sylvanite AuAgTe4(11-2) surface
functional: r²SCAN+rVV10
surface energy γ: 0.38 J/m^2